ordered Sn$_{0.5}$Ge$_{0.5}$Pb$_2$ (P3m1), pressure: 1.5 GPa; r2SCAN meta-GGA; theoretical electronic band gap 0.0 eV
L12 NiPt$_3$ (Pm$\bar{3}$m), (110) biaxial strain, ε = -1.2%; PBE+rVV10L; near-Fermi-level density of states (DOS, window half-width ≈ 0.4 eV) 1.447 states/eV per atom; maximum spin magnetic moment on a single atom 0.841 μ_B